Task: estimate the vdW-DF3-opt1 result for neutral V_S (site 2 of 2) in KTiS2 (R3m, No. 160) (vs. pure elements, 28 atoms/cell) (remark: doubtful: it includes the strain energy of another functional's geometry).
Answer: formation enthalpy 3.8 eV

Q: What does DFT (PBEsol) give for a neutral Sb vacancy (site 6 of 6) in InAl5Sb6 (Pm) (48-atom cell, from the pure elements) (remark: doubtful)?
A: The formation enthalpy is 3.5 eV.

Q: What does SCAN+rVV10 give for neutral V_Ge (site 2 of 2) in Co2GeSi (R3, No. 146) (vs. pure elements, 32 atoms/cell) (remark: doubtful: it includes the strain energy of another functional's geometry)?
A: The formation enthalpy is 1.3 eV.

Q: What does DFT (r2SCAN) give for a neutral Rb interstitial in Rb3PtH5 (P4/mbm) (36-atom cell, from the pure elements)?
A: The formation enthalpy is 1.7 eV.